DFT results

Q: What does transition-state theory on r2SCAN+rVV10 give for one adsorbed Ti atom on a (0001)-oriented Ru substrate compressed by 1.5% along both in-plane directions (remark: not checked against measurements)?
A: The rate constant k_hop(25 °C) per path, easiest direction is 940000 s⁻¹, the rate constant k_hop(100 °C) per path, easiest direction is 2e+07 s⁻¹, the rate constant k_hop(250 °C) per path, easiest direction is 6.3e+08 s⁻¹ and the rate constant k_hop(400 °C) per path, easiest direction is 4.3e+09 s⁻¹.

Q: What does transition-state theory on r2SCAN+rVV10 give for one adsorbed Pt atom on a (111)-oriented Au substrate compressed by 1.5% along both in-plane directions (remark: not checked against measurements; only a scale, as the barrier is under 3 kT)?
A: The rate constant k_hop(250 °C) per path, easiest direction is 1.4e+11 s⁻¹ and the rate constant k_hop(400 °C) per path, easiest direction is 2.5e+11 s⁻¹.

Task: estimate the transition-state theory on rev-vdW-DF2 with r2SCAN+rVV10's prefactor result for an individual lead adatom on the surface of monolayer 1T-PtSe2 (remark: the same calculation in r2SCAN+rVV10 missed its lab check on barriers; only a scale, as the barrier is under 3 kT).
Answer: rate constant k_hop(250 °C) per path, easiest direction 7.1e+10 s⁻¹ and rate constant k_hop(400 °C) per path, easiest direction 1.3e+11 s⁻¹

Task: estimate the transition-state theory on RPBE with r2SCAN+rVV10's prefactor result for a single Co adatom on two layers of pseudomorphic Rh on Cu(111) (remark: not checked against measurements; probably depends on the cell's size; the added element's arrangement is assumed; the prefactor is assumed, and may be tenfold off; only a scale, as the barrier is under 3 kT).
Answer: rate constant k_hop(400 °C) per path, easiest direction 2.3e+11 s⁻¹

Task: estimate the transition-state theory on r2SCAN+rVV10 result for a single Na atom adsorbed on Al(111) (remark: this method missed its lab check on barriers; only a scale, as the barrier is under 3 kT).
Answer: rate constant k_hop(25 °C) per path, easiest direction 6.9e+11 s⁻¹, rate constant k_hop(100 °C) per path, easiest direction 7.6e+11 s⁻¹, rate constant k_hop(250 °C) per path, easiest direction 8.3e+11 s⁻¹ and rate constant k_hop(400 °C) per path, easiest direction 8.8e+11 s⁻¹

Q: What does transition-state theory on r2SCAN+rVV10 give for a lone Bi adatom on Cl/Si(111) with every first-layer Si atom bearing one Cl (remark: this method missed its lab check on barriers; a barrier under about 0.01 eV isn't resolved; the adatom is metastable, as it's lower once it enters or rearranges the surface; the prefactor is assumed, and may be tenfold off; only a scale, as the barrier is under 3 kT)?
A: The rate constant k_hop(25 °C) per path, easiest direction is 4.6e+12 s⁻¹, the rate constant k_hop(100 °C) per path, easiest direction is 6.1e+12 s⁻¹, the rate constant k_hop(250 °C) per path, easiest direction is 9.1e+12 s⁻¹ and the rate constant k_hop(400 °C) per path, easiest direction is 1.2e+13 s⁻¹.

Q: What does transition-state theory on PBEsol give for a single Hf atom adsorbed on Ag(111) (remark: the same calculation in r2SCAN+rVV10 missed its lab check on barriers; functionals disagree on its spin; the prefactor is assumed, and may be tenfold off; only a scale, as the barrier is under 3 kT)?
A: The rate constant k_hop(25 °C) per path, easiest direction is 1.3e+12 s⁻¹, the rate constant k_hop(100 °C) per path, easiest direction is 2.2e+12 s⁻¹, the rate constant k_hop(250 °C) per path, easiest direction is 4.4e+12 s⁻¹ and the rate constant k_hop(400 °C) per path, easiest direction is 6.9e+12 s⁻¹.

Q: What does transition-state theory on RPBE with r2SCAN+rVV10's prefactor give for a single Zr adatom on Re(0001) (remark: the same calculation in r2SCAN+rVV10 missed its lab check on barriers)?
A: The rate constant k_hop(25 °C) per path, easiest direction is 5.3e+08 s⁻¹, the rate constant k_hop(100 °C) per path, easiest direction is 2.8e+09 s⁻¹, the rate constant k_hop(250 °C) per path, easiest direction is 1.8e+10 s⁻¹ and the rate constant k_hop(400 °C) per path, easiest direction is 5.2e+10 s⁻¹.

Q: What does transition-state theory on RPBE with r2SCAN+rVV10's prefactor give for a single In atom adsorbed on Nb(110) (remark: the same calculation in r2SCAN+rVV10 missed its lab check on barriers; only a scale, as the barrier is under 3 kT)?
A: The rate constant k_hop(100 °C) per path, easiest direction is 1e+11 s⁻¹, the rate constant k_hop(250 °C) per path, easiest direction is 2e+11 s⁻¹ and the rate constant k_hop(400 °C) per path, easiest direction is 3e+11 s⁻¹.

Q: What does transition-state theory on r2SCAN+rVV10 give for one adsorbed W atom on a (110)-oriented Mo substrate compressed by 3% along both in-plane directions (remark: not checked against measurements)?
A: The rate constant k_hop(25 °C) per path, easiest direction is 2.2 s⁻¹, the rate constant k_hop(100 °C) per path, easiest direction is 540 s⁻¹, the rate constant k_hop(250 °C) per path, easiest direction is 290000 s⁻¹ and the rate constant k_hop(400 °C) per path, easiest direction is 9.2e+06 s⁻¹.

Q: What does transition-state theory on r2SCAN+rVV10 with rev-vdW-DF2's prefactor give for a single chromium adatom on a bare RuAl(110) surface (remark: this method missed its lab check on barriers; the program warned about an electronic state; the slab's magnetism may be an artefact)?
A: The rate constant k_hop(25 °C) per path, easiest direction is 260 s⁻¹, the rate constant k_hop(100 °C) per path, easiest direction is 31000 s⁻¹, the rate constant k_hop(250 °C) per path, easiest direction is 7.3e+06 s⁻¹ and the rate constant k_hop(400 °C) per path, easiest direction is 1.5e+08 s⁻¹.

Task: estimate the transition-state theory on PBEsol result for one adsorbed Cu atom on a (0001)-oriented Ti substrate compressed by 3% along both in-plane directions (remark: not checked against measurements; the program warned about an electronic state; the clean slab's structure differs between functionals; only a scale, as the barrier is under 3 kT).
Answer: rate constant k_hop(25 °C) per path, easiest direction 2.6e+11 s⁻¹, rate constant k_hop(100 °C) per path, easiest direction 3.8e+11 s⁻¹, rate constant k_hop(250 °C) per path, easiest direction 5.9e+11 s⁻¹ and rate constant k_hop(400 °C) per path, easiest direction 7.5e+11 s⁻¹